Calculated properties

[a mean-field microkinetic model on rev-vdW-DF2 (worse than guessing on published processes)] thermal ALD of NiSi2 on Si-terminated NiSi2(111) from Ni(CO)4, then Si3H8, doses: 10 Pa for 2 s then 100 Pa for 10 s, with 5 s purges (remark: this model missed its lab check; growth from the precursor alone may be false; the model has no sink for the precursor's carbon, so any that stays limits growth; self-limited growth): net Ni deposition per ALD cycle at 200 °C = 0.60 atoms/nm², net Si deposition per ALD cycle at 200 °C = 1.2 atoms/nm²
[HSE06 (partly with r2SCAN force constants) + T-matrix and Boltzmann transport] monoclinic Ga2O3, S-for-O substitution, threefold (two octahedral Ga neighbors) O site, neutral, 1e20 defects/cm³ (remark: the same calculation in r2SCAN missed its lab check): avg. phonon-defect scattering rate (ΔM only, f = 1.5 THz) = 0.021 ns⁻¹, avg. phonon-defect scattering rate (ΔM only, f = 2 THz) = 0.076 ns⁻¹, avg. phonon-defect scattering rate (ΔM only, f = 3 THz) = 0.31 ns⁻¹, avg. phonon-defect scattering rate (ΔM only, f = 4 THz) = 2.4 ns⁻¹, avg. phonon-defect scattering rate (ΔM only, f = 6 THz) = 13 ns⁻¹
[rev-vdW-DF2//r2SCAN+rVV10] OH-functionalized 4H-SiC(0001) with one group on each top-layer Si atom, reaction O-H* + MoO2Cl2 → O-MoO2Cl* + HCl, 0.98 nm² cell (remark: r2SCAN+rVV10 missed its lab check on barriers; a higher saddle may lie on the way; a lower path may exist; on the hexagonally stacked one of this polytype's two terraces): activation energy from the adsorbed state = 0.73 eV, energy of the transition state with respect to the separated reactants = 0.40 eV
[r2SCAN + T-matrix and Boltzmann transport] zinc-blende GaP (F-43m), Sb on Ga's site, neutral, 1e20 defects/cm³ (remark: this method missed its lab check; its structure depends on the supercell's size): lattice contribution to thermal conductivity at 300 K including boundary scattering with Lb = 20 nm = 5.63 W m⁻¹ K⁻¹, lattice contribution to thermal conductivity at 300 K including boundary scattering with Lb = 100 nm = 10.3 W m⁻¹ K⁻¹, lattice contribution to thermal conductivity at 300 K including boundary scattering with Lb = 1000 nm = 14.7 W m⁻¹ K⁻¹
[ωB97M-V//ωB97X-D3(BJ)] gas-phase dissociation InCl2(OSiMe3)⁻ → InCl2⁻ + OSiMe3 (remark: not checked against measurements): D(0 K) = 2.66 eV
[RPBE] Al vacancy on Al/Ti-terminated Cmmm Al2Ti(010), ideal cut, lowest-energy termination, with the a axis shorter than b (remark: the same calculation in r2SCAN missed its lab check on pure metals' adatoms): migration barrier along [100] = 2.20 eV, E_f + Em, diffusion ∥ [100], stoichiometric, 300 °C = 3.63 eV, activation energy for migration across [100] = 2.23 eV, effective diffusion barrier across [100], formation energy plus migration barrier, stoichiometric crystal at 300 °C = 3.66 eV
[rev-vdW-DF2] the reaction Ru(CH2C(CH)CH2)* → Ru* + CH2C(CH)CH2* on Ru(0001) (remark: this method puts whole depositions too far uphill): ΔrE for separately adsorbed species = 0.27 eV
[DFT (r2SCAN)] Si dangling-bond defect with one Si–O and two Si–Si back bonds near the interface of the HfO2/nitrided SiO2 bilayer on (001)-oriented Si, 0.4 Å into the Si from interface 1, the upper (001) face of Si against SiO2 (remark: one site in one model; one charge is only metastable; the same calculation in HSE06 failed its lab check): ε(0/-1) − E_VBM, Si = 0.85 eV
[ωB97M-V//ωB97X-D3(BJ)] the gas-phase dissociative electron attachment e⁻ + FeBr(CO)4 → Fe(CO)4⁻ + Br (remark: not checked against measurements): 0 K thermochemical threshold energy = 0.77 eV
[r2SCAN + SOC] LuIr3B2 (P6/mmm) (remark: not checked against measurements; the lattice has imaginary phonons at 295 K in one or more functionals): ρ₀λ product along a (constant mean free path approximation) = 26.9 ×10⁻¹⁶ Ω m², ρ₀λ product along c (constant mean free path approximation) = 9.38 ×10⁻¹⁶ Ω m², (ρ₀λ)_avg, average over transport directions, constant mean free path = 16.6 ×10⁻¹⁶ Ω m²
[r2SCAN molecular dynamics] bare zinc-blende ZnS(110), recoil ejection of S from the surface, kick along the outward normal to the S atom, which has 3 S-Zn bonds to the surface and lies 0.01 Å below the highest atom, 1.22 nm² cell at 0 K (remark: not checked against measurements; from the kinematics of one elastic head-on hit from behind, so not a sputtering threshold): binary-collision lower limit on the He ion energy needed for the threshold recoil = 19.3 eV, binary-collision lower limit on the Ne ion energy needed for the threshold recoil = 8.03 eV, binary-collision lower limit on the Ar ion energy needed for the threshold recoil = 7.71 eV, binary-collision lower limit on the Kr ion energy needed for the threshold recoil = 9.51 eV, binary-collision lower limit on the Xe ion energy needed for the threshold recoil = 12.1 eV, minimum electron kinetic energy needed to reach the recoil threshold = 101 keV
[r2SCAN+rVV10] freestanding (001)-oriented tetragonal Hf0.5Zr0.5O2 (P42/nmc) thin film with a thickness of 4 cation layers, indexed on a 3.6 × 3.6 × 5.2 Å cell, Hf and Zr in alternate planes, in-plane lattice relaxed, with areas as cut, bare (remark: not checked against measurements): energy of the parent bulk crystal relative to the bulk monoclinic (P21/c) phase = 94.5 meV per cation